AlMeCl2 adsorbed on bare NiAl(110), 1.08 intact molecules per nm² by vdW-DF2 (remark: the same calculation in r2SCAN+rVV10 missed its lab check; counts from the monomer, though the vapour can be largely dimers) → adsorption energy (negative if bound) -0.86 eV
amorphous Al2O3 with 7.2 OH per nm², reaction O-H* + MoCl5 → O-MoCl4* + HCl at a full inhibitor layer of pivalic acid (bound by tBuCOOH + OH* → C5H9O2* + H2O; 3.6 per nm²), 1.11 nm² cell, gas at 10 Pa by transition-state theory on r2SCAN+rVV10 (remark: not checked against measurements; from a constrained structure, not a true saddle; one patch of a glass that a learned potential made; the slab has a lower form; with estimated vibrations) → log10 of the prefactor of the reaction from the adsorbed state in s⁻¹ (400 °C) 10.3, log10 of the rate constant of the reaction from the adsorbed state in s⁻¹ (400 °C) -21.7